First-principles data

wurtzite AlN, Ti$_\text{Al}$-Si$_\text{Al}$, charge +1, spin 1/2, about C1 symmetry, nucleus: Ti with 4 N at 1.95 to 2.06 Å, part of the defect and with the most spin by r²SCAN on HSE06 geometries (remark: transition-metal guests' couplings missed their lab check; the orbital term is left out, and may be large; in a test radical the isotropic part was over 25% off the all-electron value) => axial ⁴⁷Ti hyperfine coupling b (A∥ = a + 2b) 14.3 MHz